Ti4SiO in P2/m | DFT-PBEsol | density 4.730 g/cm³ | mean distance to the nearest neighbour 2.156 Å | lattice constant a 4.398 Å | lattice constant b 2.845 Å | lattice constant c 6.855 Å | β of the conventional cell 105.4 °
Y2Ir2Cu in Immm, orthorhombic | DFT (r2SCAN) | density 10.66 g/cm³ | mean distance to the nearest neighbour 2.704 Å | lattice constant a 4.192 Å | lattice constant b 5.675 Å | lattice constant c 8.198 Å | mean distance from the Cu site to its 4 nearest neighbours 2.599 Å
GaB2NP2 in P3m1 | DFT (r2SCAN) | density 3.933 g/cm³ | mean distance to the nearest neighbour 1.835 Å | lattice constant a 3.205 Å | lattice constant c 7.940 Å | mean distance from the P site to its first shell of neighbours 1.970 Å
ordered In0.8Al0.2P in Imm2, orthorhombic | DFT (r2SCAN) | density 4.329 g/cm³ | mean distance to the nearest neighbour 2.480 Å | lattice constant a 4.115 Å | lattice constant b 20.58 Å | lattice constant c 5.810 Å | mean distance from P to its 4 nearest neighbours 2.520 Å
BaFeRuO6 in P312 | DFT (r2SCAN) | density 5.067 g/cm³ | mean distance to the nearest neighbour 1.953 Å | lattice constant a 5.039 Å | lattice constant c 5.815 Å | mean distance from Ru to its 6 nearest neighbours 1.945 Å | mean distance from Fe to its 6 nearest neighbours 1.854 Å
MoCo2B2 in I4/mmm | DFT (r2SCAN) | density 8.507 g/cm³ | mean distance to the nearest neighbour 2.052 Å | lattice constant a 3.298 Å | lattice constant c 8.451 Å | mean distance from the Mo site to its 16 nearest neighbours 2.594 Å
ZnCAs2 in R-3m, rhombohedral | DFT (r2SCAN) | density 4.465 g/cm³ | mean distance to the nearest neighbour 1.975 Å | lattice constant a 4.032 Å | lattice constant c 18.00 Å | mean distance from the As site to its first shell of neighbours 1.752 Å
Ti2NbCu6 in P6/mmm, hexagonal | DFT (r2SCAN) | density 7.988 g/cm³ | mean distance to the nearest neighbour 2.457 Å | lattice constant a 7.335 Å | lattice constant c 2.543 Å | mean distance from the Nb site to its 14 nearest neighbours 2.737 Å
lanthanum tantalate (LaTaO4) in C2/c, monoclinic | hybrid DFT (HSE06) | density 7.724 g/cm³ | mean distance to the nearest neighbour 1.979 Å | lattice constant a 7.225 Å | lattice constant b 11.47 Å | lattice constant c 5.142 Å | β of the conventional cell 129.2 °
ordered CaBr0.5Cl3.5 in P1, triclinic | DFT (r2SCAN) | density 2.478 g/cm³ | mean distance to the nearest neighbour 2.487 Å | lattice constant a 5.269 Å | lattice constant b 7.622 Å | lattice constant c 7.745 Å | mean distance from Cl to its nearest neighbour 2.410 Å
CuSc4C2S in P-6m2 | DFT-PBEsol | density 4.101 g/cm³ | mean distance to the nearest neighbour 2.389 Å | lattice constant a 3.383 Å | lattice constant c 12.23 Å | mean distance from the Cu site to its 12 nearest neighbours 3.080 Å
CuHg2GaTe3S in Cm, monoclinic | DFT (r2SCAN) | density 6.859 g/cm³ | mean distance to the nearest neighbour 2.502 Å | lattice constant a 8.568 Å | lattice constant b 8.638 Å | lattice constant c 7.518 Å | β of the conventional cell 124.3 °
RbScC2S4O2 in P-1, triclinic | DFT (r2SCAN) | density 2.574 g/cm³ | mean distance to the nearest neighbour 1.739 Å | lattice constant a 5.387 Å | lattice constant b 5.495 Å | mean distance from O to its nearest neighbour 1.253 Å | mean distance from S to its nearest neighbour 1.743 Å
SrMgPCl in P3m1 | DFT (r2SCAN) | density 2.769 g/cm³ | mean distance to the nearest neighbour 2.650 Å | lattice constant a 4.235 Å | lattice constant c 6.886 Å | mean distance from the Mg site to its 4 nearest neighbours 2.568 Å
Li4Sr3SnPbN6 in Cm, monoclinic | DFT (r2SCAN) | density 5.222 g/cm³ | mean distance to the nearest neighbour 2.140 Å | lattice constant a 6.199 Å | lattice constant b 11.00 Å | lattice constant c 6.547 Å | β of the conventional cell 93.85 °
CsKH2I4 in I422, tetragonal | hybrid DFT (HSE06) | density 3.481 g/cm³ | mean distance to the nearest neighbour 2.407 Å | lattice constant a 8.279 Å | lattice constant c 9.488 Å | mean distance from the I site to its first shell of neighbours 1.908 Å
LuSbBr6 in C2, monoclinic | HSE06+D3 | density 4.539 g/cm³ | mean distance to the nearest neighbour 2.762 Å | lattice constant a 7.060 Å | lattice constant b 12.23 Å | lattice constant c 6.971 Å | β of the conventional cell 109.4 °
boron sulfide (B2S3) in Cmc21, orthorhombic | DFT (r2SCAN) | density 2.723 g/cm³ | mean distance to the nearest neighbour 1.897 Å | lattice constant a 9.583 Å | lattice constant b 5.671 Å | lattice constant c 5.288 Å | mean distance from the S site to its first shell of neighbours 1.936 Å; vs experimental value: B2S3 (monoclinic, P21/c): density = 1.95 g/cm³ (directly measured density)
BeCuAgGeTe4 in I-4, tetragonal | DFT (r2SCAN) | density 5.812 g/cm³ | mean distance to the nearest neighbour 2.553 Å | lattice constant a 5.947 Å | lattice constant c 12.33 Å | mean distance from Cu to its 4 nearest neighbours 2.555 Å | mean distance from Ag to its 4 nearest neighbours 2.726 Å
Mg3Cd3Pt4Au2 in I4/mmm, tetragonal | DFT (r2SCAN) | density 12.96 g/cm³ | mean distance to the nearest neighbour 2.791 Å | lattice constant a 4.223 Å | lattice constant c 22.77 Å | mean distance from Mg to its 12 nearest neighbours 2.889 Å | mean distance from Cd to its 12 nearest neighbours 2.888 Å
ordered Hf0.5Ti0.5Se3 in Pm, monoclinic | r²SCAN+D3(BJ) | density 6.430 g/cm³ | mean distance to the nearest neighbour 2.493 Å | lattice constant a 5.361 Å | lattice constant b 3.640 Å | lattice constant c 9.350 Å | β of the conventional cell 97.61 °
ZrSi5C4Ge2 in P3m1 | DFT (r2SCAN) | density 4.132 g/cm³ | mean distance to the nearest neighbour 1.981 Å | lattice constant a 3.316 Å | lattice constant c 17.93 Å | mean distance from the Zr site to its 3 nearest neighbours 2.133 Å
Ta2WVC4 in Amm2 | DFT (r2SCAN) | density 12.48 g/cm³ | mean distance to the nearest neighbour 2.168 Å | lattice constant a 2.965 Å | lattice constant b 5.633 Å | lattice constant c 10.27 Å | mean distance from the V site to its 6 nearest neighbours 2.207 Å
HfZrMoPt in P4mm | DFT (r2SCAN) | density 12.76 g/cm³ | mean distance to the nearest neighbour 2.858 Å | lattice constant a 3.350 Å | lattice constant c 6.500 Å | mean distance from the Pt site to its 8 nearest neighbours 2.894 Å